formula; method; remark; shortest bond from adsorbate Si to surface Co [Å]; shortest bond from adsorbate Si to surface Si [Å]; shortest bond from adsorbate I to surface Si [Å]; shortest bond from adsorbate C to surface Co [Å]; shortest bond from adsorbate C to surface Si [Å]; longest C-C bond length within the adsorbate [Å]
cyclo-[C(CH2CH3)(SiI2)CHCHCHCH] on Si-terminated CoSi2(111); rev-vdW-DF2; some starts fell apart, so it may be short-lived; 2.24; 2.83; 2.87; 2.15; 1.93; 1.55